DFT results

* Pd3Ag2Cu2 (C2/m): PBEsol electronic density of states near the Fermi level (within about 0.2 eV) 0.369 states/eV per atom, modulus of rigidity (Hill average) 48.76 GPa, Young's modulus (Voigt–Reuss–Hill average) 133.2 GPa, VRH Poisson's ratio 0.366, longitudinal wave velocity of the polycrystalline aggregate 4.571 km/s, transverse elastic wave velocity in the polycrystal 2.104 km/s
* MnGa2Al6 (P-62m): SCAN (remark: doubtful: it includes the strain energy of another functional's geometry) formation energy from the elements -0.08 eV per atom
* SrAg2IrF8 (P2/m): optPBE-vdW (remark: doubtful: it includes the strain energy of another functional's geometry) formation energy from the elements -2.06 eV per atom
* Sr4CuAg3Zn2 (Cm), -1% biaxial strain in the (001) plane: PBEsol (remark: doubtful) electronic density of states near the Fermi level (within about 0.2 eV) 0.515 states/eV per atom